Computed values

Compound  System  Method  Remark  Result
stepped Si(001)-2x1:H surface, SB steps, no rebonding at the edge  reaction SiH3(g) + H* → SiH4(g) (abstraction by a radical) at a surface Si atom at a step's edge, cell cross-section 4.73 nm² parallel to the surface  transition-state theory on rev-vdW-DF2//r2SCAN+rVV10  r2SCAN+rVV10 missed its lab check on barriers; a barrierless path may exist; the surface has already gained unpaired spins  log k (base 10, s⁻¹) referenced to the adsorbed state, T = 400 °C 11.8; log k (base 10, s⁻¹) referenced to the adsorbed state, T = 600 °C 12.2
α-cristobalite SiO2(101) with 4.9 single Si-OH groups per nm²  reaction O-SiH3* + N2H4 → O-SiH2(NHNH2)* + H2 (co-reactant's ligand exchange; following O-H* + SiH3(NiPr2) → O-SiH3* + HNiPr2; the grafted Si is bonded to one O of the surface), cell cross-section 1.63 nm² parallel to the surface  transition-state theory on ωB97M-V//r2SCAN+rVV10 with a CCSD(T) cluster correction  r2SCAN+rVV10 missed its lab check on barriers; a higher saddle may lie on the way  log k (base 10, s⁻¹) referenced to the adsorbed state, T = 300 °C -1.2; log k (base 10, s⁻¹) referenced to the adsorbed state, T = 400 °C 0.7
H-terminated Si0.5Ge0.5(100)-(2×1) with one H per dimer atom  etch step (*Ge)2(*GeH)Si(OH) + H2O(g) + H2O(g) → (*Ge)(*GeH)Si(OH)2 + *GeH + H2O(g) (H2O breaking the Si-Ge back bond, with a second H2O as the proton's relay), attack on the 2.39 Å bond of the Si with pre-reaction bonds to O (1.66 Å) and Ge (2.39, 2.39, 2.46 Å), in a cell of 1.22 nm²  transition-state theory on RPBE//r2SCAN+rVV10  r2SCAN+rVV10 missed its lab check on barriers; one random arrangement of the alloy  decadic logarithm of the barrier-crossing rate constant in s⁻¹ from the adsorbed state at 25 °C -14.9
Ge(110), with one H on each top Ge atom  etch step (*Ge)(*GeH)2GeH + HF(g) + H2O(g) → (*Ge)(*GeH)2GeF + H2(g) + H2O(g) (HF replacing H, with H2O as the proton's relay), 1.36 nm² cell  transition-state theory on HSE06-D3(BJ)//r2SCAN+rVV10  r2SCAN+rVV10 missed its lab check on barriers  decadic logarithm of the barrier-crossing rate constant in s⁻¹ from the adsorbed state at 25 °C -15.5; decadic logarithm of the barrier-crossing rate constant in s⁻¹ from the adsorbed state at 250 °C -4.2; decadic logarithm of the barrier-crossing rate constant in s⁻¹ from the adsorbed state at 600 °C 1.8
β-Si3N4(0001) with 6.0 NH2 and 6.0 NH per nm²  reaction N-H* + SiH3(NMe2) → N-SiH3* + HNMe2 (first ligand exchange), 1.50 nm² cell  transition-state theory on r2SCAN+rVV10  this method missed its lab check on barriers  decadic logarithm of the unimolecular rate constant (s⁻¹) for reaction of the adsorbed complex at 300 °C 2.6; decadic logarithm of the unimolecular rate constant (s⁻¹) for reaction of the adsorbed complex at 400 °C 3.9
Si(001)-(2×1), bare except at the reaction site  reaction H* + H* → H2(g) (recombinative desorption) at neighbouring atoms of two dimers in one row (Si-H and C-H), cell cross-section 2.36 nm² parallel to the surface  transition-state theory on RPBE//r2SCAN+rVV10  r2SCAN+rVV10 missed its lab check on barriers; a state with two lone dangling bonds may have a lower, spin-polarized form  log10 of the rate constant in s⁻¹ at 400 °C -4.2; log10 of the rate constant in s⁻¹ at 600 °C -0.1; log10 of the rate constant in s⁻¹ at 800 °C 2.5; log10 of the rate constant in s⁻¹ at 1000 °C 4.2
hydroxylated (0001) surface of α-Al2O3 with a bridging OH density of 15.3 nm⁻²  reaction O-H* + MoF6 → O-MoF5* + HF (first ligand exchange), cell cross-section 1.37 nm² parallel to the surface  transition-state theory on r2SCAN+rVV10  this method missed its lab check on barriers  log10 of the rate constant in s⁻¹ from an intermediate at 100 °C 9.1; log10 of the rate constant in s⁻¹ from an intermediate at 200 °C 10.1; log10 of the rate constant in s⁻¹ from an intermediate at 300 °C 10.8; log10 of the rate constant in s⁻¹ from an intermediate at 400 °C 11.2
clean RuO2(110)  reaction HfCl4 → HfCl3* + Cl* (dissociative adsorption), cell cross-section 1.18 nm² parallel to the surface  transition-state theory on rev-vdW-DF2//r2SCAN+rVV10  r2SCAN+rVV10 missed its lab check on barriers; a higher saddle may lie on the way; its electronic state is in doubt; r2SCAN+rVV10's magnetism here may be an artefact  log k (base 10, s⁻¹) referenced to the adsorbed state, T = 100 °C 4.9; log k (base 10, s⁻¹) referenced to the adsorbed state, T = 200 °C 6.7; log k (base 10, s⁻¹) referenced to the adsorbed state, T = 300 °C 7.9; log k (base 10, s⁻¹) referenced to the adsorbed state, T = 400 °C 8.7
hydroxylated monoclinic ZrO2(001) with 7.5 bridging OH/nm²  reaction O-H* + O-Hf(NEtMe)3* → (O)2Hf(NEtMe)2* + HNEtMe (later ligand exchange; following O-H* + Hf(NEtMe)4 → O-Hf(NEtMe)3* + HNEtMe; the grafted Hf is bonded to two O and one OH of the surface), cell cross-section 1.07 nm² parallel to the surface  transition-state theory on RPBE//r2SCAN+rVV10  r2SCAN+rVV10 missed its lab check on barriers  log10 of the rate constant in s⁻¹ at 100 °C 10.5; log10 of the rate constant in s⁻¹ at 200 °C 11.0; log10 of the rate constant in s⁻¹ at 300 °C 11.3; log10 of the rate constant in s⁻¹ at 400 °C 11.6
amorphous Si2N2O with 1.7 × 10¹⁴ NH2/cm², 3.4 × 10¹⁴ OH/cm² and 3.4 × 10¹⁴ NH/cm²  etch step (*NH)2(*O)Si(OH) + HF(g) + H2O(g) → (*NH)(*O)SiF(OH) + *NH2 + H2O(g) (HF breaking the Si-N back bond, with H2O as the proton's relay), Si site with initial bond lengths Si-O 1.62, 1.66 Å and Si-N 1.70, 1.73 Å, breaking the 1.73 Å bond, 1.18 nm² cell  transition-state theory on rev-vdW-DF2//r2SCAN+rVV10  r2SCAN+rVV10 missed its lab check on barriers; its edge-sharing tetrahedra may be unusually reactive; one patch of a glass that a learned potential made; one site of one small amorphous model; the surface is metastable, as it has a lower form  decadic logarithm of the barrier-crossing rate constant in s⁻¹ from the adsorbed state at 25 °C -5.5; decadic logarithm of the barrier-crossing rate constant in s⁻¹ from the adsorbed state at 250 °C 1.6; decadic logarithm of the barrier-crossing rate constant in s⁻¹ from the adsorbed state at 600 °C 5.2
fluorinated β-Ga2O3(010) with 11.6×10¹⁴ F/cm²  ligand transfer F* + AlCl(CH3)2 → Cl* + AlF(CH3)2, which hands Cl to a top Ga atom (originally bonded to 3 F and 2 O), simulation cell with a 1.37 nm² cross-section parallel to the surface  transition-state theory on r2SCAN+rVV10  this method missed its lab check on barriers; a higher saddle may lie on the way; a lower path may exist; the products lie above the transition state; the surface is metastable, as it has a lower form  common logarithm of the elementary-step rate constant in s⁻¹ at 150 °C, referenced to the adsorbed state 8.0; common logarithm of the elementary-step rate constant in s⁻¹ at 250 °C, referenced to the adsorbed state 9.0; common logarithm of the elementary-step rate constant in s⁻¹ at 350 °C, referenced to the adsorbed state 9.7
Re(0001) + 1.0 Cl nm⁻² (terrace)  etch step *ReCl3 + *Cl → ReCl4(g) (the Re is an adatom, and takes Cl from the terrace), simulation cell with a 1.05 nm² cross-section parallel to the surface  transition-state theory on RPBE//r2SCAN+rVV10  not checked against measurements; a higher saddle may lie on the way; the products lie above the transition state  log10 of the rate constant for crossing the barrier (in s⁻¹) at 25 °C 0.3; log10 of the rate constant for crossing the barrier (in s⁻¹) at 250 °C 5.7; log10 of the rate constant for crossing the barrier (in s⁻¹) at 600 °C 8.7